According to PBEsol, BaSnHgO2Cl2 [Cm] has a bulk modulus K of 33 GPa.
According to PBEsol, Ta2V3C2N3 [P-6m2] has a bulk modulus K of 327 GPa.
According to PBEsol, Sr3NF3 [Pm-3m] has a bulk modulus K of 65 GPa.
At the r2SCAN level, Ti4NiPt3Ge4 [P-43m] shows a bulk modulus K of 165 GPa.
According to PBEsol, CsFeF6 [R-3m] has a bulk modulus K of 13 GPa.
According to Stillinger-Weber (force field), Hg3Zn2S5 [R3m] has a bulk modulus K of 83 GPa.
According to PBEsol, Pb2BiNbO6 [C2/m] has a bulk modulus K of 122 GPa.
According to PET-OMAD-S (machine-learned potential), ZnAg5 [P4/mmm] has a bulk modulus K of 113 GPa.
At the PBEsol level, CuPtAl2 [Cmmm] (remark: doubtful: it relaxed to a cell whose proportions differ from the given one's by over 8%) shows a bulk modulus K of 167 GPa.
According to PBEsol, TiGeTe [P4/nmm] has a bulk modulus K of 101 GPa.
According to LDA, Zn2SnSe2S2 [C2] has a bulk modulus K of 44 GPa.
According to GFN1-xTB (tight binding), Ge7Si3 [R3m] has a bulk modulus K of 73 GPa.